{"formula": "hydroxylated α-Al2O3(0001), with 15.3 bridging OH per nm², after adsorbing 4.4 HF per nm²", "case": "removal of one surface atom as H2O(g), 1.37 nm² cell", "xc": "r2SCAN+rVV10", "remark": "not checked against measurements; a rebuilt layer, which a real surface needn't reach; an upper bound", "removal energy (at the easiest site found, with any ligands taken from the surface) [eV]": 0.73}
{"formula": "initially unpassivated NiAl(110) with bromine adsorbed to an areal density of 17.3 atoms/nm²", "case": "removal of one surface atom as AlBr3(g), 0.92 nm^2 surface supercell", "xc": "rev-vdW-DF2//r2SCAN+rVV10", "remark": "not checked against measurements; a rebuilt layer, which a real surface needn't reach; an upper bound", "removal energy (at the easiest site found, with any ligands taken from the surface) [eV]": 0.22}
{"formula": "originally adsorbate-free NiSi(010) (space group setting Pnma, shortest cell edge b) after an uptake of 7.1 I atoms/nm²", "case": "removal of one surface atom as SiI4(g), 1.13 nm^2 surface supercell", "xc": "rev-vdW-DF2//r2SCAN+rVV10", "remark": "not checked against measurements; a rebuilt layer, which a real surface needn't reach; an upper bound; the starting surface has a lower form", "removal energy (at the easiest site found, with any ligands taken from the surface) [eV]": 4.11}
{"formula": "rearranged form of amorphous InGaZnO4 with OH, after replacing 5.2 OH per nm² by Br", "case": "removal of one surface atom as GaBr3(g), 1.16 nm² cell", "xc": "RPBE//r2SCAN+rVV10", "remark": "not checked against measurements; a rebuilt layer, which a real surface needn't reach; an upper bound; one patch of a glass that a learned potential made", "removal energy (at the easiest site found, with any ligands taken from the surface) [eV]": 2.33}
{"formula": "Cl-adsorbed Pt(110) (θ = 9.2 Cl/nm², initially adsorbate-free surface)", "case": "removal of one surface atom as PtCl(g), 0.87 nm^2 surface supercell", "xc": "r2SCAN+rVV10", "remark": "not checked against measurements; an upper bound; its electronic state is in doubt", "removal energy (at the easiest site found, with any ligands taken from the surface) [eV]": 5.24}
{"formula": "initially clean amorphous HfO₂ after adsorption of 7.5 HF/nm²", "case": "removal of one surface atom as HfF4(g), 1.20 nm^2 surface supercell", "xc": "RPBE//r2SCAN+rVV10", "remark": "not checked against measurements; a rebuilt layer, which a real surface needn't reach; an upper bound; one patch of a glass that a learned potential made", "removal energy (at the easiest site found, with any ligands taken from the surface) [eV]": 1.61}
{"formula": "Br-adsorbed Ag(100) (θ = 12.0 Br/nm², initially adsorbate-free surface)", "case": "removal of one surface atom as Ag(g), 1.33 nm^2 surface supercell", "xc": "RPBE//r2SCAN+rVV10", "remark": "not checked against measurements; a rebuilt layer, which a real surface needn't reach; an upper bound", "removal energy (at the easiest site found, with any ligands taken from the surface) [eV]": 1.83}
{"formula": "Si₀.₅Ge₀.₅(100)(2×1) with one H on each dimer atom and 2.4 HCl per nm² adsorbed onto it", "case": "removal of one surface atom as SiCl3(g), 1.23 nm^2 surface supercell", "xc": "rev-vdW-DF2//r2SCAN+rVV10", "remark": "not checked against measurements; a rebuilt layer, which a real surface needn't reach; an upper bound; one random arrangement of the alloy", "removal energy (at the easiest site found, with any ligands taken from the surface) [eV]": 2.95}
{"formula": "4H-SiC(0001), with one H on each top Si atom, after adsorbing 12.2 O per nm²", "case": "removal of one surface atom as CO2(g), 0.98 nm^2 surface supercell", "xc": "r2SCAN+rVV10", "remark": "not checked against measurements; a rebuilt layer, which a real surface needn't reach; an upper bound; on the hexagonally stacked one of this polytype's two terraces", "removal energy (at the easiest site found, with any ligands taken from the surface) [eV]": 9.33}
{"formula": "initially clean Si(100)-p(2×2) with buckled dimers after adsorption of 3.4 HCl molecules per nm²", "case": "removal of one surface atom as SiCl2(g), 1.18 nm^2 surface supercell", "xc": "rev-vdW-DF2//r2SCAN+rVV10", "remark": "not checked against measurements; an upper bound", "removal energy (at the easiest site found, with any ligands taken from the surface) [eV]": 4.99}
{"formula": "initially bare anatase TiO2(101), after adsorbing 7.8 HBr per nm²", "case": "removal of one surface atom as TiBr4(g), 1.16 nm² cell", "xc": "rev-vdW-DF2//r2SCAN+rVV10", "remark": "not checked against measurements; a rebuilt layer, which a real surface needn't reach; an upper bound", "removal energy (at the easiest site found, with any ligands taken from the surface) [eV]": 2.79}
{"formula": "GaN(0001) surface precovered with 3/4 ML OH and 1/4 ML H₂O atop Ga, with 3.8 HF per nm² then adsorbed", "case": "removal of one surface atom as NH3(g), 1.05 nm^2 surface supercell", "xc": "r2SCAN+rVV10", "remark": "not checked against measurements; a rebuilt layer, which a real surface needn't reach; an upper bound; the polar slab has an unscreened field; the starting surface has a lower form", "removal energy (at the easiest site found, with any ligands taken from the surface) [eV]": 1.49}
{"formula": "initially bare m-ZrO₂(1̄11) after substitution of 10.5 O/nm² by 2 F per O removed", "case": "removal of one surface atom as ZrF4(g), 1.33 nm^2 surface supercell", "xc": "RPBE//r2SCAN+rVV10", "remark": "not checked against measurements; a rebuilt layer, which a real surface needn't reach; an upper bound", "removal energy (at the easiest site found, with any ligands taken from the surface) [eV]": 0.05}
{"formula": "surface-hydroxylated hexagonal La₂O₃(0001) with a rearranged, OH-bearing structure, after adsorption of 3.3 × 10¹⁴ HF molecules/cm²", "case": "removal of one surface atom as LaF3(g), 1.20 nm^2 surface supercell", "xc": "RPBE//r2SCAN+rVV10", "remark": "not checked against measurements; a rebuilt layer, which a real surface needn't reach; an upper bound", "removal energy (at the easiest site found, with any ligands taken from the surface) [eV]": 3.55}
{"formula": "initially bare Mo(110), after adsorbing 1.2 Br per nm²", "case": "removal of one surface atom as Mo(g), 0.84 nm² cell", "xc": "rev-vdW-DF2//r2SCAN+rVV10", "remark": "not checked against measurements; an upper bound", "removal energy (at the easiest site found, with any ligands taken from the surface) [eV]": 7.90}
{"formula": "F-adsorbed Cu(110) (θ = 22.3 F/nm², initially adsorbate-free surface)", "case": "removal of one surface atom as CuF(g), 0.72 nm^2 surface supercell", "xc": "rev-vdW-DF2//r2SCAN+rVV10", "remark": "not checked against measurements; a rebuilt layer, which a real surface needn't reach; an upper bound", "removal energy (at the easiest site found, with any ligands taken from the surface) [eV]": 2.64}
{"formula": "(101̄0)-oriented wurtzite ZnO with H adsorbed on its bare surface to an areal density of 8.9 nm⁻²", "case": "removal of one surface atom as H2O(g), 1.34 nm^2 surface supercell", "xc": "r2SCAN+rVV10", "remark": "not checked against measurements; an upper bound", "removal energy (at the easiest site found, with any ligands taken from the surface) [eV]": 1.86}
{"formula": "MgO(111) (fluorinated, initial bridging F: 13.1 nm⁻², O replaced: 6.6 nm⁻², 2 F added per O removed)", "case": "removal of one surface atom as MgF2(g), 0.92 nm^2 surface supercell", "xc": "r2SCAN+rVV10", "remark": "not checked against measurements; a rebuilt layer, which a real surface needn't reach; an upper bound", "removal energy (at the easiest site found, with any ligands taken from the surface) [eV]": 4.81}
{"formula": "initially bare CoSi2(111), ending in a Si-Co-Si trilayer, after adsorbing 12.8 F per nm²", "case": "removal of one surface atom as SiF4(g), 1.10 nm^2 surface supercell", "xc": "rev-vdW-DF2//r2SCAN+rVV10", "remark": "not checked against measurements; a rebuilt layer, which a real surface needn't reach; an upper bound", "removal energy (at the easiest site found, with any ligands taken from the surface) [eV]": 0.50}
{"formula": "structurally rearranged fluorine-bearing amorphous SiO₂ that has adsorbed 2.8 HF molecules per square nanometer", "case": "removal of one surface atom as SiF4(g), 1.45 nm^2 surface supercell", "xc": "rev-vdW-DF2//r2SCAN+rVV10", "remark": "not checked against measurements; a rebuilt layer, which a real surface needn't reach; an upper bound; one patch of a glass that a learned potential made", "removal energy (at the easiest site found, with any ligands taken from the surface) [eV]": 1.42}
{"formula": "Br-adsorbed Au(100) (θ = 3.0 Br/nm², initially adsorbate-free surface)", "case": "removal of one surface atom as AuBr(g), 1.34 nm^2 surface supercell", "xc": "RPBE//r2SCAN+rVV10", "remark": "not checked against measurements; an upper bound", "removal energy (at the easiest site found, with any ligands taken from the surface) [eV]": 1.81}
{"formula": "H-adsorbed Ni(111) (θ = 4.8 H/nm², initially adsorbate-free surface)", "case": "removal of one surface atom as Ni(g), 0.62 nm^2 surface supercell", "xc": "r2SCAN+rVV10", "remark": "not checked against measurements; an upper bound; its electronic state is in doubt", "removal energy (at the easiest site found, with any ligands taken from the surface) [eV]": 6.04}
{"formula": "Cl-adsorbed W(110) (θ = 10.6 Cl/nm², initially adsorbate-free surface)", "case": "removal of one surface atom as WCl4(g), 0.85 nm^2 surface supercell", "xc": "r2SCAN+rVV10", "remark": "not checked against measurements; an upper bound", "removal energy (at the easiest site found, with any ligands taken from the surface) [eV]": 6.69}
{"formula": "hydroxylated rutile SnO2(110), with 4.7 terminal OH and 4.7 bridging OH per nm², after replacing 9.3 OH per nm² by Cl", "case": "removal of one surface atom as SnCl4(g), 1.29 nm² cell", "xc": "HSE06//r2SCAN+rVV10", "remark": "not checked against measurements; an upper bound; sensitive to the slab's thickness", "removal energy (at the easiest site found, with any ligands taken from the surface) [eV]": 3.28}
{"formula": "reconstructed, initially bare β-Ga₂O₃(010) surface with 10.2 HBr/nm² adsorbed", "case": "removal of one surface atom as H2O(g), 1.37 nm^2 surface supercell", "xc": "rev-vdW-DF2//r2SCAN+rVV10", "remark": "not checked against measurements; a rebuilt layer, which a real surface needn't reach; an upper bound", "removal energy (at the easiest site found, with any ligands taken from the surface) [eV]": 1.36}
{"formula": "initially unpassivated TiN(100) with bromine adsorbed to an areal density of 8.4 atoms/nm²", "case": "removal of one surface atom as TiBr4(g), 0.71 nm^2 surface supercell", "xc": "r2SCAN+rVV10", "remark": "not checked against measurements; an upper bound", "removal energy (at the easiest site found, with any ligands taken from the surface) [eV]": 3.12}
{"formula": "O-adsorbed Ru(101̄0) (θ = 2.2 O/nm², initially adsorbate-free surface)", "case": "removal of one surface atom as Ru(g), 0.92 nm^2 surface supercell", "xc": "rev-vdW-DF2//r2SCAN+rVV10", "remark": "not checked against measurements; an upper bound; r2SCAN+rVV10's magnetism here may be an artefact", "removal energy (at the easiest site found, with any ligands taken from the surface) [eV]": 8.23}
{"formula": "rearranged form of amorphous Si3N4 with F and NH, after replacing 2.6 N per nm² by 3 F each", "case": "removal of one surface atom as SiF4(g), 1.16 nm^2 surface supercell", "xc": "rev-vdW-DF2//r2SCAN+rVV10", "remark": "not checked against measurements; a rebuilt layer, which a real surface needn't reach; an upper bound; one patch of a glass that a learned potential made", "removal energy (at the easiest site found, with any ligands taken from the surface) [eV]": 3.15}
{"formula": "Br-adsorbed Al(111) (θ = 14.5 Br/nm², initially adsorbate-free surface)", "case": "removal of one surface atom as AlBr(g), 0.83 nm^2 surface supercell", "xc": "r2SCAN+rVV10", "remark": "not checked against measurements; a rebuilt layer, which a real surface needn't reach; an upper bound", "removal energy (at the easiest site found, with any ligands taken from the surface) [eV]": 1.79}
{"formula": "Cl adsorbed on clean Ge(100)-p(2×2) with tilted dimers, 4.7 atoms/nm²", "case": "removal of one surface atom as GeCl4(g), 1.28 nm^2 surface supercell", "xc": "rev-vdW-DF2//r2SCAN+rVV10", "remark": "not checked against measurements; an upper bound", "removal energy (at the easiest site found, with any ligands taken from the surface) [eV]": 4.06}